Calculated properties

Ca3Zr3Sn2C2 (P-4m2) (+0.5% biaxial strain in the (100) plane) was studied in SevenNet-0 (machine-learned potential), where its V/N equals 21.2 Å³ per atom.

Within DFT-PBEsol, ordered Si0.5Ge0.5 (Fm-3m, No. 225) (in the unit cell of SiSn) is found to have a N(EF) of 0.552 states/eV per atom.